Calculated properties

compound, case, theory, remark, result
"ferroelectric orthorhombic phase of HfO2 with 25% Zr on cation sites, the dopants filling neighbouring cation layers perpendicular to [010] one after another", "homogeneous switching, Pca2_1 → Pbcm → Pca2_1 with O crossing the cation planes, stress-free Hf24Zr8O64 cell", HSE06 on r2SCAN+rVV10 geometries, -, theoretical electronic band gap (at the transition state) 5.7 eV
otherwise hydrogen-covered silicon (001)-(2×1) surface, "reaction CH3* + H* → CH4(g) (recombinative desorption) at facing atoms of two dimer rows (Ge-CH3 and Ge-H), 2.36 nm² supercell", HSE06-D3(BJ)//r2SCAN+rVV10, "r2SCAN+rVV10 missed its lab check on barriers; a state with two lone dangling bonds may have a lower, spin-polarized form", "ΔE‡ (from the start of the path) 2.43 eV; Ea,rev (from adsorbed products) 1.15 eV"
bare Mo(110), "MoCl5 adsorbed on a full inhibitor layer of 1,3-dimethylimidazol-2-ylidene (bound by IMe → C5H7N2* + ½ H2; 2.6 per nm²), less one molecule per cell,, 1.54 nm² cell", r2SCAN+rVV10, not checked against measurements, "molecular E_ads, negative for exothermic adsorption -5.79 eV"
"amorphous SiO2 after drying, with 1.4 free OH/nm² and exposed, strained Si centers", "surface Si atom (bonded to 5 O; 2.0 Å below the adsorbate-free surface's top heavy atom) beside reacted SiHCl3 (split into Cl3Si (on O) and H (on Si)), surface concentration Γ = 0.69 nm⁻²", r2SCAN on r2SCAN+rVV10 geometries, "one small patch, and a learned potential made the glass; the surface is metastable, as it has a lower form; other products may be lower", net Bader charge of the silicon atom in the ground state 3.21 e; Bader charge of Si with the core hole (hole charge included) 3.29 e
180° (100) wall between ferroelectric domains of Pca21 orthorhombic ZrO2, "tetragonal pattern unchanged, polar layers kept in register, -3% biaxial strain in the plane normal to the polar axis", r2SCAN+rVV10, -, mean Zr bond length inside a domain 2.135 angstrom; average zirconium bond length at the domain wall 2.131 angstrom; mean bond length about Zr atoms at the energy maximum along the wall-migration path 2.136 angstrom
amorphous InGaZnO4 of low density (4.75 g/cm³), "O atom (bonded to 1 In, 2 Ga and 1 Zn; 2.76 Å from the defect) at an O vacancy holding one H (charge -1; as H on metal; the missing O was bonded to 1 In, 1 Ga and 2 Zn; nearest metals Zn at 1.7 Å, Ga at 2.0 Å, Zn at 2.3 Å, In at 2.5 Å and Zn at 3.2 Å)", LAK on r2SCAN geometries, "such values missed their lab check; a learned potential made the glass; it may ionize in a larger cell; metals trap two of the electrons, and in HSE06 such forms are almost never as stable as charge +1; the sign means little, as η is near 1", ¹⁷O C_Q -2.23 MHz
polar orthorhombic (Pca21) HfO2 with Fe on 18.8% of the cation sites and compensating vacancies on 4.69% of the O sites, "relaxed lattice parameters and positions (zero stress), one Hf26Fe6O61 SQS, no configurational averaging", r2SCAN+rVV10, -, crystallographic density 9.479 g/cm3; effective frequency of the polar lattice vibrations 286 cm^-1
reaction RhCp(CO)2* → Rh(cyclo[CCHCHCHCH])(CO)2* + H* on Rh(111) precovered with 3.8 NH per nm², supercell area of 1.57 nm², rev-vdW-DF2, -, "breaking C-H bond distance at the TS 1.58 angstrom; magnitude of the TS imaginary frequency with the slab atoms held fixed 699 cm^-1; Q_ads^TS (Bader, net) -0.42 e; zero-point energy correction to the forward activation energy -0.18 eV"
a free-standing (110) film of 8 cation layers cut from polar orthorhombic (Pca21) HfO2, "polar axis c, with 1 HCl taken up on each face per 36 Å² cell", r2SCAN+rVV10, not checked against measurements, average bond length in cation layer 1 from the surface (averaged over both surfaces) 2.126 angstrom; average bond length in cation layer 2 from the surface (averaged over both surfaces) 2.125 angstrom; average bond length in cation layer 3 from the surface (averaged over both surfaces) 2.126 angstrom; average bond length in cation layer 4 from the surface (averaged over both surfaces) 2.130 angstrom
Si3N4 with an overlayer of SiO2, Si atom (bonded to 1 H at 1.46 Å and 3 N at 1.72 to 1.75 Å; 6.8 Å into the amorphous Si3N4 from the interface) in a stack, PBEsol ΔSCF on HSE06 geometries, atoms' shifts narrowly missed their lab check; one small model of the interface; the frozen core made Si's shifts 12% too large in test molecules, "Si 2p BE shift (reference: mean peak position inside the amorphous Si3N4 film) -0.52 eV; Si 2p BE shift due to initial-state effects, relative to the average BE inside the a-Si3N4 layer -0.55 eV; final-state part of the Si 2p CLS (vs. a-Si3N4 interior mean) 0.03 eV"
reaction RuOF4(g) + SiH(CH3)3(g) → Ru(s) + SiF4(g) + CO(g) + 2 H2(g) + 2 CH3(g), -, ωB97M(2) with measured sublimation enthalpies, the same calculation in ωB97M-V missed its lab check, enthalpy of reaction at 298 K -4.68 eV
GaAs (gallium arsenide), "O–vacancy complex (O_As–Vac_Ga), charge 0, spin 1, about Cs symmetry, nucleus: Ga with 4 As at 2.44 to 2.47 Å, 2.44 Å from the atom with the most spin, mean of 2 alike", HSE, the isotropic part lacks core polarization, A_iso(⁶⁹Ga) -22.9 MHz; ⁶⁹Ga anisotropic hyperfine parameter b (A∥ = a + 2b) 1.54 MHz